free-standing (011) slab of monoclinic (P21/c) ZrO₂ with 8 cation layers, 1-by-2 cell, both faces clean / r2SCAN on r2SCAN+rVV10 geometries (remark: not checked against measurements) / surface energy γ (mean of both faces) 1.59 J/m² / ΔE_tot w.r.t. the bulk P21/c phase 470.1 meV per cation / magnitude of the vacuum potential step across the slab 0.00 eV
free-standing (100) slab of monoclinic (P21/c) HfO₂ with 6 cation layers, HF coverage of 2 per 27 Å² on each side / PBEsol on r2SCAN+rVV10 geometries (remark: not checked against measurements) / surface energy γ (mean of both faces, relative to the crystal and free HF at 0 K) -0.75 J/m² / ΔE vs. bulk m-phase (P21/c) and free HF at 0 K -212.9 meV per cation / energy of adsorption on the initially bare film, per HF (negative when energetically favoured) -2.180 eV